Computed values

SevenNet-0 (machine-learned potential) predicts that the sodium lithium scandium fluoride NaLiSc2F8 (P2/m, monoclinic) (remark: doubtful: the cell and its end members may not have kept one structure) has an energy of mixing ΔE_mix (reference states: NaScF4 and LiScF4, both in space group R-3m) of 1.131 meV per atom.